Computed values

| crystal | space group | case | method | remark | result |
|---|---|---|---|---|---|
| transition state of the gas-phase silylation Pt(acac)2 + SiH2Cl2 → Pt(SiHCl2)(acac) + Hacac | - | singlet path, step 1 of 2; Hacac: acetylacetone (enol), acac: acetylacetonate | ωB97X-D3(BJ) | - | imaginary frequency magnitude 228 cm-1; Pt–H bond length (additional bond between the reactants) 1.87 Å; Mayer bond order of the additional Pt–H bond between the two reactants 0.23; sum of Hirshfeld charges on the atoms of the first reactant 0.12 e |
| bixbyite Y2O3 | - | complex of Y-site Al and Y-site Ge (Al(Y)–Ge(Y)), charge 0, spin 1/2, on the Y site with 6 O at a mean 2.28 Å and the Y site with 6 O at a mean 2.28 Å, about C1 symmetry, nucleus: Al with 4 O at 1.82 to 1.89 Å, part of the defect, 3.87 Å from the atom with the most spin | r²SCAN on HSE06 geometries | this charge is never the stable one; the isotropic part lacks core polarization | ²⁷Al isotropic hyperfine coupling constant 0.01 MHz; ²⁷Al anisotropic hyperfine constant b (A∥ = a + 2b) -0.25 MHz |
| In2O3(111) (bixbyite, fluorinated, 3.4 bridging F/nm²) | - | etch step *InF2 + *O + HF(g) + H2O(g) → *InF2-F + *O-H + H2O(g) (HF splitting its H-F bond over InF2 and O, with H2O as the proton's relay), 1.78 nm² surface cell | r²SCAN+rVV10 | - | newly formed In–F bond distance in the product state 2.02 Å; newly formed O–H bond distance in the product state 1.00 Å |
| NiSi(010) (Pnma, b < a and b < c) with 14.2 Br atoms per nm² adsorbed on the clean surface | - | removal of one surface atom as NiBr2(g), 1.13 nm² surface cell | RPBE//r²SCAN+rVV10 | not checked against measurements; a rebuilt layer, which a real surface needn't reach; an upper bound; may include the layer's own relaxation; the starting surface has a lower form | energy cost of removal at the easiest site found, with any ligands abstracted from the surface 1.75 eV |
| WSi2(112) surface reaction WOCl4* → WCl4* + O* (tetragonal structure, Si-terminated slab, 14.5 at./nm² of preadsorbed Si) | - | surface cell area 1.24 nm² | harmonic transition-state theory on rev-vdW-DF2 | this method missed its lab check on clean surfaces' barriers; the barrier may be too high, as the path starts above the reactants' lowest state; the saddle has no imaginary mode on a rigid slab; the search may have missed a lower arrangement of the layer; further bonds break past the saddle | log10 of the reactive sticking probability at 300 °C 0.0 |
| O3 adsorbed on bare NiO(100) | - | coverage 0.73 per nm², intact | rev-vdW-DF2//r²SCAN+rVV10 | not checked against measurements; the gap nearly closes, so it's sensitive to the cell and method; no Hubbard U | E_slab+ads − E_slab − E_ads,free -2.27 eV |
| amorphous SrTiO3 | - | reaction Ti-O + H2 → Ti-H + H-O of one molecule with one Ti-O bond, at one 1.79 Å bond picked for a low transition state, with the attacked Ti bonded to 5 O, and the leaving O to 1 Ti and 3 Sr at angles of 108°, 119° and 131° to the bond | r²SCAN on r²SCAN+rVV10 geometries | barely checked against measurements; a learned potential made the glass; other bonds change too; probably about 0.2 eV too low, to judge by coupled cluster on molecules; the search is unsure in glasses with a metal; reducing the cations instead may be far more favourable; includes the molecule's move from another atom, where it may react more easily; the attacked bond doesn't fully break | ΔE‡ relative to the molecule's lowest minimum beside the bond 0.42 eV |
| a shorted capacitor of polar (Pca21) Hf0.5Zr0.5O2 (111) between Pt(111) electrodes | - | 6 cation planes thick, ordered alloy, fcc Pt strained to fit the film, abrupt single-domain model, polarization counted from cubic fluorite, with Ta in place of all the outermost cations and 1/2 O added for each outermost cation at its top interface, polarized toward the top interface, planes counted from the interface that the polarization points away from | r²SCAN+rVV10 | not checked against measurements; an electrode reconstructed | out-of-plane polar offset Δz(cation–anion) at cation plane 1 0.10 Å; out-of-plane polar offset Δz(cation–anion) at cation plane 2 0.15 Å; out-of-plane polar offset Δz(cation–anion) at cation plane 3 0.14 Å; out-of-plane polar offset Δz(cation–anion) at cation plane 4 0.14 Å; out-of-plane polar offset Δz(cation–anion) at cation plane 5 0.13 Å; out-of-plane polar offset Δz(cation–anion) at cation plane 6 0.37 Å |
| sapphire (Al2O3) | - | Al-site Tc (Tc(Al)), charge -1, spin 1/2, about C3 symmetry, nucleus: O with 4 Al at 1.83 to 2.01 Å, 4.4 Å from the atom with the most spin, mean of 3 alike | HSE06 | - | ¹⁷O A-tensor eigenvalue of smallest magnitude -1.17 MHz; principal component of A(¹⁷O) with the second-largest magnitude -1.18 MHz; ¹⁷O A-tensor eigenvalue of largest magnitude -2.00 MHz; A_iso^core(¹⁷O) 0.10 MHz |
| Au | Fm-3m | Ti diffusion by exchange with a vacancy, substituting for Au, as a complex with a vacant Au site | optB86b-vdW on r²SCAN geometries | not checked against measurements; sensitive to the numerical settings | maximum saddle-point energy of the dopant-moving jumps, with the lowest dopant–vacancy pair as zero 1.22 eV |
| alpha-GaN | - | complex of N-site F and N-site S (F(N)–S(N)), charge +1, atom: Ga with 2 N at 1.96 Å, 1 S at 2.38 Å, 1 F at 2.41 Å and 1 Ga at 2.49 Å, 2.4 Å from the defect | r²SCAN | - | ground-state partial charge on gallium from Bader analysis 1.03 e; change in Ga Bader charge relative to the perfect crystal -0.58 e |
| α-cristobalite SiO2(101) surface with 4.9 single silanol groups per nm² | - | band of the Si-O stretch of OH bonded to Hf and Si (one mode per cell) at the reacting site after the step O-HfCl3* + NH3 → O-HfCl2(NH2)* + HCl (earlier: HfCl4 binds at O-H and loses Cl as HCl), cell area 1.6 nm² | PBEsol | such values missed their lab check in r2SCAN+rVV10; another conformer than in r2SCAN+rVV10; the product may have lower forms | harmonic normal-mode frequency 815 cm-1 |
| amorphous form of InGaZnO4 | - | O atom (bonded to 1 In, 1 Ga and 2 Zn; 3.46 Å from the defect) at an O vacancy holding one H (charge -1; as H on metal; the missing O was bonded to 2 In and 1 Zn; nearest metals In at 1.8 Å, In at 1.9 Å, Zn at 2.2 Å, Ga at 2.8 Å and Ga at 3.0 Å) | LAK on r²SCAN geometries | such values missed their lab check; a learned potential made the glass; the structure isn't a minimum in HSE06; it may ionize in a larger cell; metals trap two of the electrons, and in HSE06 such forms are almost never as stable as charge +1 | ¹⁷O quadrupole coupling constant (C_Q) 2.40 MHz |
| bare Pt(111) | - | reaction OMe* + H* → MeOH (ligand's removal by adsorbed hydrogen; following MeOH → OMe* + H*), 1.07 nm² cell | transition-state theory on rev-vdW-DF2//r²SCAN+rVV10 | not checked against measurements; its electronic state is in doubt | log10(k/s⁻¹) at 100 °C 9.3; log10(k/s⁻¹) at 200 °C 10.0; log10(k/s⁻¹) at 300 °C 10.4; log10(k/s⁻¹) at 400 °C 10.8 |
| the gas-phase ligand exchange InCl3 + BBr3 → InBrCl2 + BBr2Cl | - | - | ωB97M-V//ωB97X-D3(BJ) | not checked against measurements | singlet TS enthalpy at 298 K with respect to the isolated reactants (step 1 of 2) -23.1 kJ/mol |
| the reaction Ir(CH2CHCH)* → Ir* + CH2CHCH* on Al/Ir-terminated IrAl(110) precovered with 5.9 Al(CH3) per nm² | - | 1.02 nm² cell | r²SCAN+rVV10//rev-vdW-DF2 | the same calculation in rev-vdW-DF2 missed its lab check on clean surfaces' barriers; the layer rearranges into a higher form than its reference, and a lower one may exist; an adsorbed state may be short-lived; the saddle is mainly another motion than the bond's breaking | intrinsic activation energy of the surface step, from the adsorbed reactant 2.20 eV |